{"formula": "Si0.5Ge0.5(100) carrying OH on the Si and H on the Ge of each dimer, alternately on either side of the row", "case": "bis(ethylcyclopentadienyl)ruthenium adsorbed, surface cell area 1.22 nm², p = 10 Pa", "xc": "transition-state theory on rev-vdW-DF2//r²SCAN+rVV10", "remark": "not checked against measurements; one random arrangement of the alloy", "log10(θ) at adsorption-desorption equilibrium for the intact molecule, 250 °C, reactions ignored": -5.8}
{"formula": "SiOCH, modeled as methylated amorphous SiO2 with 2.8 Si-CH3 and 1.4 OH per nm²", "case": "hydridodimethylaluminium adsorbed on a full inhibitor layer of (dimethylamino)trimethylsilane (bound by SiMe3(NMe2) + H* → SiC3H9* + C2H7N; 0.7 per nm²), surface cell area 1.45 nm², p = 10 Pa", "xc": "transition-state theory on r²SCAN+rVV10", "remark": "not checked against measurements; one patch of a glass that a learned potential made; the slab may have a lower form; with estimated vibrations", "log10(θ) at adsorption-desorption equilibrium for the intact molecule, 250 °C, reactions ignored": -6.4}
{"formula": "Cu(111) (clean surface)", "case": "HfCl4 adsorbed on a full inhibitor layer of CF3C2H4SH (bound by CF3C2H4SH → C3H4SF3* + ½ H2; 6.1 per nm²), less one molecule per cell,, surface cell area 1.48 nm², p = 10 Pa", "xc": "transition-state theory on optB88-vdW//r²SCAN+rVV10", "remark": "not checked against measurements; the reference layer relaxed to a lower form; with estimated vibrations", "log10(θ) at adsorption-desorption equilibrium for the intact molecule, 250 °C, reactions ignored": -8.0}
{"formula": "Mo(110), with half a layer of O in threefold hollows (2×1)", "case": "tetrakis(dimethylamido)hafnium adsorbed on a full inhibitor layer of butanethiol (bound by BuSH → C4H9S* + ½ H2; 5.0 per nm²), less one molecule per cell,, 1.82 nm² cell, gas at 10 Pa", "xc": "transition-state theory on optB88-vdW//r²SCAN+rVV10", "remark": "not checked against measurements; the reference layer relaxed to a lower form; with estimated vibrations", "log10(θ) at adsorption-desorption equilibrium for the intact molecule, 250 °C, reactions ignored": -7.0}
{"formula": "Rh(111) (clean surface)", "case": "MoO2Cl2 adsorbed on a full inhibitor layer of (dimethylamino)trimethylsilane (bound by SiMe3(NMe2) → SiC5H14N* + ½ H2; 2.0 per nm²), less one molecule per cell,, surface cell area 0.99 nm², p = 10 Pa", "xc": "transition-state theory on rev-vdW-DF2//r²SCAN+rVV10", "remark": "not checked against measurements; its electronic state is in doubt; r2SCAN+rVV10's magnetism here may be an artefact; with estimated vibrations", "log10(θ) at adsorption-desorption equilibrium for the intact molecule, 400 °C, reactions ignored": 0.0}
{"formula": "OH-terminated amorphous HfO2 (6.7 OH nm⁻²)", "case": "tetrakis(dimethylamido)hafnium adsorbed on a full inhibitor layer of imidazole (bound by imidazole + OH* → C3H3N2* + H2O; 3.3 per nm²), surface cell area 1.19 nm², p = 10 Pa", "xc": "transition-state theory on rev-vdW-DF2//r²SCAN+rVV10", "remark": "not checked against measurements; one patch of a glass that a learned potential made; with estimated vibrations", "log10(θ) at adsorption-desorption equilibrium for the intact molecule, 250 °C, reactions ignored": -6.6}
{"formula": "Ru(0001) (clean surface)", "case": "HfCl4 adsorbed on a full inhibitor layer of (dimethylamino)dimethyl(octyl)silane (bound by SiMe2(nOct)(NMe2) → SiC12H28N* + ½ H2; 1.9 per nm²), surface cell area 1.57 nm², p = 10 Pa", "xc": "transition-state theory on r²SCAN+rVV10", "remark": "not checked against measurements; it binds more strongly between the inhibitors; the inhibitors move aside, over an unknown barrier; with estimated vibrations", "log10(θ) at adsorption-desorption equilibrium for the intact molecule, 250 °C, reactions ignored": -7.8}
{"formula": "W(110) (clean surface)", "case": "tetrakis(dimethylamido)hafnium adsorbed on a full inhibitor layer of diethyl disulfide (bound by Et2S2 → 2 C2H5S*; 2.7 per nm²), less one molecule per cell,, surface cell area 1.48 nm², p = 10 Pa", "xc": "transition-state theory on rev-vdW-DF2//r²SCAN+rVV10", "remark": "not checked against measurements; with estimated vibrations", "log10(θ) at adsorption-desorption equilibrium for the intact molecule, 250 °C, reactions ignored": -8.5}
{"formula": "AlN(0001), with NH2 on three in four of the top Al atoms and NH3 on the rest, carrying the product of N-H* + RuCp2 → N-Ru(C5H5)* + CpH", "case": "H2 adsorbed, surface cell area 1.00 nm², p = 10 Pa", "xc": "transition-state theory on optB88-vdW//r²SCAN+rVV10", "remark": "not checked against measurements; the polar slab has an unscreened field; the reference surface relaxed to a lower form", "log10(θ) at adsorption-desorption equilibrium for the intact molecule, 250 °C, reactions ignored": -7.3}
{"formula": "clean NiAl(110)", "case": "bis(ethylcyclopentadienyl)ruthenium adsorbed, surface cell area 0.92 nm², p = 10 Pa", "xc": "transition-state theory on optB88-vdW//r²SCAN+rVV10", "remark": "not checked against measurements; crowded by its periodic images", "log10(θ) at adsorption-desorption equilibrium for the intact molecule, 250 °C, reactions ignored": -3.1}
{"formula": "bare TiN(100)", "case": "Mo(CO)6 adsorbed on a full inhibitor layer of butylphosphonic acid (bound by BuPO3H2 → PC4H10O3* + ½ H2; 5.6 per nm²), 1.78 nm² cell, gas at 10 Pa", "xc": "transition-state theory on optB88-vdW//r²SCAN+rVV10", "remark": "not checked against measurements; with estimated vibrations", "log10(θ) at adsorption-desorption equilibrium for the intact molecule, 250 °C, reactions ignored": -9.3}
{"formula": "amorphous Si3N4 with 4.3 NH2 and 4.3 NH per nm²", "case": "Mo(C6H6)2 adsorbed on a full inhibitor layer of acetylacetone (enol) (bound by Hacac + NH2* → C5H7O2* + NH3; 3.4 per nm²), 1.16 nm² cell, gas at 10 Pa", "xc": "transition-state theory on r²SCAN+rVV10", "remark": "not checked against measurements; a structure isn't fully relaxed; one patch of a glass that a learned potential made; the slab has a lower form; with estimated vibrations", "log10(θ) at adsorption-desorption equilibrium for the intact molecule, 250 °C, reactions ignored": -7.4}
{"formula": "clean RuO2(110)", "case": "tetrakis(dimethylamido)hafnium adsorbed, surface cell area 1.18 nm², p = 10 Pa", "xc": "transition-state theory on optB88-vdW//r²SCAN+rVV10", "remark": "not checked against measurements; its electronic state is in doubt; r2SCAN+rVV10's magnetism here may be an artefact", "log10(θ) at adsorption-desorption equilibrium for the intact molecule, 250 °C, reactions ignored": 0.0}
{"formula": "Ta(110) (clean surface)", "case": "tricarbonyl(trimethylenemethane)ruthenium adsorbed, surface cell area 1.23 nm², p = 10 Pa", "xc": "transition-state theory on rev-vdW-DF2//r²SCAN+rVV10", "remark": "this method missed its lab check on desorption; the adsorbed molecule has a nearly broken bond", "log10(θ) at adsorption-desorption equilibrium for the intact molecule, 250 °C, reactions ignored": 0.0}
{"formula": "native oxide of molybdenum, modeled as amorphous MoO3 with 4.1 OH per nm²", "case": "MoCl5 adsorbed on a full inhibitor layer of (dimethylamino)trimethylsilane (bound by SiMe3(NMe2) + H* → SiC3H9* + C2H7N; 2.7 per nm²), surface cell area 1.46 nm², p = 10 Pa", "xc": "transition-state theory on r²SCAN+rVV10", "remark": "not checked against measurements; a surface atom is drawn up, over an unknown barrier; one patch of a glass that a learned potential made; with estimated vibrations", "log10(θ) at adsorption-desorption equilibrium for the intact molecule, 400 °C, reactions ignored": -9.1}
{"formula": "clean C54-TiSi2(001)", "case": "tetrakis(dimethylamido)hafnium adsorbed on a full inhibitor layer of ethanol (bound by EtOH → C2H5O* + H*; 5.1 per nm²), less one molecule per cell,, surface cell area 1.57 nm², p = 10 Pa", "xc": "transition-state theory on optB88-vdW//r²SCAN+rVV10", "remark": "not checked against measurements; the slab has a lower form; with estimated vibrations", "log10(θ) at adsorption-desorption equilibrium for the intact molecule, 250 °C, reactions ignored": -6.0}
{"formula": "bare Ir(111)", "case": "tetrakis(dimethylamido)hafnium adsorbed, 1.02 nm² cell, gas at 10 Pa", "xc": "transition-state theory on optB88-vdW//r²SCAN+rVV10", "remark": "not checked against measurements", "log10(θ) at adsorption-desorption equilibrium for the intact molecule, 250 °C, reactions ignored": 0.0}
{"formula": "Pt(111) (clean surface)", "case": "MoO2Cl2 adsorbed on a full inhibitor layer of acetic acid (bound by AcOH → C2H3O2* + ½ H2; 7.2 per nm²), less one molecule per cell,, surface cell area 1.67 nm², p = 10 Pa", "xc": "transition-state theory on rev-vdW-DF2//r²SCAN+rVV10", "remark": "not checked against measurements; with estimated vibrations", "log10(θ) at adsorption-desorption equilibrium for the intact molecule, 400 °C, reactions ignored": -8.9}